Simulation summary

formula	space group	case	method	remark	result
Pt5Cu3	#123	-	EAM (force field)	without LO-TO splitting	top optical phonon 229 cm⁻¹
magnesium indium selenide	#82	-	LDA	-	volume 26.6 Å³ per atom
ZrNi2As2	#139	fixed ZrNi2P2 cell	GGA-PBEsol	-	reflectance at 589 nm 54.21 %; refractive index at 589 nm 2.951; extinction coefficient at 589 nm 3.189; refractive index at 193 nm 2.179; extinction coefficient at 193 nm 2.197
CaPdIn4	#63	-	LDA	-	density of states within about 0.4 eV of the Fermi level 0.380 states/eV per atom